First-principles data

According to DFT (r2SCAN), Ti substituting for Al at the Σ9 (221)[1-10] symmetric tilt grain boundary in CsCl-type NiAl (most stable site, one solute atom per 0.74 nm²) has a d_min(Ti-Ni) at the Ti solute of 2.45 Å, a d_min(Ti-Al) at the Ti solute of 2.70 Å, a Bader charge of solute Ti of 1.36 e and a V_Vor(Ti solute) of 13.3 Å³.